Simulation summary

Within DFT-HSE06, a Ga dangling bond with N_3 back-bonding and an added S, near the SiO₂/GaN interface on the polar faces (interface 1 (SiO₂ on Ga-polar GaN(0001)), 0.7 Å into the GaN) (remark: one site in one model; the passivant also bonds to other atoms; this method missed its lab check) is found to have an isotropic part of the 33S hyperfine tensor at the atom with the largest spin, charge state +2 of 31.7 MHz.